Formula  Symmetry  Theory  Result
Sr$_{6}$Bi$_{3}$P  No. 14  r²SCAN+rVV10  zz component of the P electric-field-gradient tensor in its principal axis system 1.65 ×10²¹ V/m²; asymmetry parameter of the electric field gradient at P 0.84
CaPd$_{3}$O$_{6}$  No. 65  r²SCAN  zz component of the Ca electric-field-gradient tensor in its principal axis system -5.57 ×10²¹ V/m²; asymmetry parameter of the electric field gradient at Ca 0.25; absolute value of the nuclear quadrupole coupling constant of calcium 5.50 MHz; highest nuclear quadrupole resonance frequency of calcium 1.17 MHz
Ti$_{2}$PdP$_{2}$  No. 194  r²SCAN  zz component of the Ti electric-field-gradient tensor in its principal axis system -0.20 ×10²¹ V/m²; asymmetry parameter of the electric field gradient at Ti 0.00; absolute value of the nuclear quadrupole coupling constant of titanium 1.18 MHz; highest nuclear quadrupole resonance frequency of titanium 0.254 MHz
Y$_{3}$Al  No. 71  r²SCAN  zz component of the Al electric-field-gradient tensor in its principal axis system 0.26 ×10²¹ V/m²; asymmetry parameter of the electric field gradient at Al 0.62; absolute value of the nuclear quadrupole coupling constant of aluminum 0.937 MHz; highest nuclear quadrupole resonance frequency of aluminum 0.264 MHz
RbK2Gd(AsO4)2  P-3m1  r²SCAN  zz component of the As electric-field-gradient tensor in its principal axis system -8.63 ×10²¹ V/m²; asymmetry parameter of the electric field gradient at As 0.00; absolute value of the nuclear quadrupole coupling constant of arsenic 64.9 MHz; highest nuclear quadrupole resonance frequency of arsenic 32.5 MHz
C12H12O3S  P-1  r²SCAN+rVV10  zz component of the S electric-field-gradient tensor in its principal axis system -26.9 ×10²¹ V/m²; asymmetry parameter of the electric field gradient at S 0.63; absolute value of the nuclear quadrupole coupling constant of sulfur 45.1 MHz; highest nuclear quadrupole resonance frequency of sulfur 24.0 MHz
MgZn$_{2}$MoN$_{4}$  No. 121  r²SCAN  zz component of the N electric-field-gradient tensor in its principal axis system -1.70 ×10²¹ V/m²; asymmetry parameter of the electric field gradient at N 0.79; absolute value of the nuclear quadrupole coupling constant of nitrogen 0.838 MHz; highest nuclear quadrupole resonance frequency of nitrogen 0.794 MHz
YPdCu4  F-43m  r²SCAN  zz component of the Y electric-field-gradient tensor in its principal axis system 0.00 ×10²¹ V/m²; zz component of the Pd electric-field-gradient tensor in its principal axis system 0.00 ×10²¹ V/m²; zz component of the Cu electric-field-gradient tensor in its principal axis system -3.01 ×10²¹ V/m²; asymmetry parameter of the electric field gradient at Cu 0.00; absolute value of the nuclear quadrupole coupling constant of copper 16.0 MHz; highest nuclear quadrupole resonance frequency of copper 8.02 MHz
Ir$_{5}$Zn$_{2}$SiB$_{2}$  No. 127  r²SCAN  zz component of the B electric-field-gradient tensor in its principal axis system 0.31 ×10²¹ V/m²; asymmetry parameter of the electric field gradient at B 0.64; absolute value of the nuclear quadrupole coupling constant of boron 0.300 MHz; highest nuclear quadrupole resonance frequency of boron 0.160 MHz
SrAgCrF6  P21/c  r²SCAN+U  zz component of the Cr electric-field-gradient tensor in its principal axis system -0.44 ×10²¹ V/m²; asymmetry parameter of the electric field gradient at Cr 0.81; absolute value of the nuclear quadrupole coupling constant of chromium 1.58 MHz; highest nuclear quadrupole resonance frequency of chromium 0.873 MHz
ScZrSi  P-62m  r²SCAN  zz component of the Sc electric-field-gradient tensor in its principal axis system -1.16 ×10²¹ V/m²; asymmetry parameter of the electric field gradient at Sc 0.19; absolute value of the nuclear quadrupole coupling constant of scandium 6.16 MHz; highest nuclear quadrupole resonance frequency of scandium 1.31 MHz; zz component of the Zr electric-field-gradient tensor in its principal axis system 1.28 ×10²¹ V/m²; asymmetry parameter of the electric field gradient at Zr 0.66
Ba2AgIn3Ga4  P-4m2  r²SCAN  zz component of the Ba electric-field-gradient tensor in its principal axis system -3.10 ×10²¹ V/m²; asymmetry parameter of the electric field gradient at Ba 0.85; absolute value of the nuclear quadrupole coupling constant of barium 17.7 MHz; highest nuclear quadrupole resonance frequency of barium 9.87 MHz; zz component of the Ag electric-field-gradient tensor in its principal axis system -2.62 ×10²¹ V/m²; asymmetry parameter of the electric field gradient at Ag 0.00